DFT results

## AgPd2Pt (Cmmm, orthorhombic)
r²SCAN results
EFG asymmetry (Ag): 0.31

## LuPt2Si (Pnma, orthorhombic)
r²SCAN results
EFG asymmetry (Si): 0.14